First-principles data

amorphous Ga<sub>2</sub>O<sub>3</sub>, Ga atom (bonded to 4 O; 3.58 Å from the defect) at interstitial H (charge +1; as a hydroxyl; nearest metals Ga at 2.4 Å, Ga at 2.5 Å, Ga at 2.7 Å, Ga at 3.0 Å and Ga at 3.5 Å) by HSE06 on r²SCAN geometries (remark: such values missed their lab check; a learned potential made the glass; includes a lasting rearrangement of the glass) => C_Q(⁷¹Ga) 15.8 MHz